Computed values

r2SCAN run on InAlGa2Se6 (Cm) finished: conduction-band effective mass = 0.15 m₀
LDA run on AlGaInSb₃ (Cm, #8) finished: ΔE_mix vs. Cm Ga₂AlSb₃ and Cm In₂AlSb₃ = 4.526 meV per atom
optB88-vdW run on Al₃ZnSc₂ (Pmm2, #25) finished: computed bandgap energy = 0.00 eV
LDA run on TiAs (P-6m2) finished: N(E) within ~0.2 eV of E_F = 1.006 states/eV per atom, avg. Fermi velocity v_F = 2.190 10⁵ m/s, spin polarisation near the Fermi level = -8.23 %, largest on-site spin moment = 0.423 Bohr magnetons